Within ωB97X-D3(BJ), the product complex for the gas-phase ligand-exchange reaction Rh(CH₃)₃F₃ + Al(CH₃)₃ → Rh(CH₃)₄F₂ + Al(CH₃)₂F (doublet state) is found to have an Al–F separation for the bond created by the reaction of 1.80 Å and a Mayer bond index of the Al-F bond that the reaction creates of 0.59.
the gas-phase ligand exchange AlF3 + Si(CH3)3(N(CH3)2) → Al(N(CH3)2)F2 + SiF(CH3)3 was studied in ωB97X-D3(BJ), where its d(Al-F) for the reacting bond of reactant 1 equals 1.64 Å, its MBO of the reacting Al–F bond in reactant 1 equals 1.15, its Hirshfeld partial charge on the Al atom of the first reactant equals 0.86 e, its R_Si–N (reacting bond in reactant 2) equals 1.74 Å, its MBO(Si–N) for the reacting bond in the second reactant equals 1.07 and its silicon partial charge in reactant 2 (Hirshfeld scheme) equals 0.41 e.